Computed values

We ran DD-PBE0 on HSE06 geometries on the Si vacancy neighboring N on the C site (VSi–NC) in 4H-carborundum (4H polytype, charge -2, spin 1/2, on the hexagonal site of C and the quasi-cubic site of Si, about C1 symmetry, nucleus: Si with 4 C at 1.84 to 1.90 Å, 1.84 Å from the atom with the most spin) and found that its Voronoi atomic spin population ρ is 0.016 electrons. When O in an interstitial position neighboring the vacancy (O_i–V_Si) in elemental silicon (charge -1, spin 1/2, about C2v symmetry, nucleus: Si with 3 Si at 2.33 to 2.38 Å, with the most spin, mean of 2 alike) is calculated with r2SCAN on HSE06 geometries, the Voronoi atomic spin population ρ is 0.266 electrons. When the O vacancy neighboring the Hf vacancy (VO–VHf) in polar orthorhombic hafnium dioxide (Pca2_1, orthorhombic) (charge -1, spin 1/2, on the O site with 3 Hf at a mean 2.10 Å, about C1 symmetry, nucleus: Hf with 8 O at 2.05 to 2.71 Å, 2.71 Å from the atom with the most spin) is calculated with PBEsol on HSE06 geometries (remark: this charge is never the stable one; the electron may be partly the host's own), the Voronoi atomic spin population ρ is -0.006 electrons. We ran PBEsol on HSE06 geometries on Ag on the Si site (AgSi) in α-quartz silicon(IV) oxide (charge 0, spin 1/2, about C2 symmetry, nucleus: Si with 4 O at 1.61 to 1.65 Å, 1.65 Å from the atom with the most spin, mean of 2 alike) (remark: HSE06, which gave the structure, may spread the hole too far) and found that its Voronoi atomic spin population ρ is 0.002 electrons.